Computed values

ZrCl [R-3m], electrons | r²SCAN+SOC (remark: The undoped crystal's own electrons and holes change the coefficient by 10 μV/K or more up to 10²¹ per cm³ at 300 K, up to 10²¹ at 600 K and up to 10²¹ at 900 K, and the second set's often at heavier doping and lower temperature too. Those values hang on the overlap, and on giving electrons and holes the same relaxation time. r2SCAN can close a real gap. HSE06 gives these bands no gap) | S at carrier concentration 1e+18 cm⁻³ and T = 600 K -44 μV K⁻¹ | S at carrier concentration 1e+19 cm⁻³ and T = 600 K -44 μV K⁻¹ | S at carrier concentration 1e+20 cm⁻³ and T = 600 K -49 μV K⁻¹ | S at carrier concentration 1e+21 cm⁻³ and T = 600 K -70 μV K⁻¹